Calculated properties

According to RPBE, Ga₃Al₂InN₆ [P31m] has a mixing energy relative to GaAlN₂ and GaInN₂ in the P3m1 structure of -19.74 meV per atom.